First-principles data

Calculations on a two-dimensional structure of FeMnP2Se6 with PBE yield an E_vac − E_VBM of 4.89 eV. Calculations on a two-dimensional structure of HfS2 (in-plane strain: +2.25%, biaxial) with PBE yield an E_vac − E_VBM of 6.55 eV. With PBEsol+U, we obtain for a two-dimensional structure of CuCl2 (+3% in-plane uniaxial strain perpendicular to the shortest lattice vector, other dimensions fixed) (remark: doubtful: it relaxed to a cell whose proportions differ from the given one's by over 8%) an E_vac − E_VBM of 7.03 eV. Calculations on a two-dimensional structure of Ga2SeS with LDA (remark: doubtful) yield an E_vac − E_VBM of 6.33 eV. With rSCAN, we obtain for a sheet of SnSe an E_vac − E_VBM of 4.82 eV. Calculations on a two-dimensional structure of H3OCl with PBE yield an E_vac − E_VBM of 7.97 eV. Calculations on a sheet of NiClBr with PBE (remark: doubtful) yield an E_vac − E_VBM of 5.71 eV. With PBE0@PBE, we obtain for a two-dimensional structure of ZnPbTe2 (in-plane strain: -0.5%, biaxial) (remark: doubtful) an E_vac − E_VBM of 6.17 eV. With r2SCAN, we obtain for a two-dimensional structure of GeSnS2Se2 an E_vac − E_VBM of 6.24 eV. Calculations on a two-dimensional structure of Mo2S3Se (in-plane strain: +1%, biaxial) with HSE06@PBE (remark: doubtful) yield an E_vac − E_VBM of 6.14 eV. Calculations on a two-dimensional structure of Sn3GeO4 with HSE06@PBE yield an E_vac − E_VBM of 6.07 eV. With PBEsol, we obtain for a two-dimensional structure of Ga2AlIn3Se6 (in-plane strain: +2.4%, biaxial) (remark: doubtful) an E_vac − E_VBM of 5.99 eV.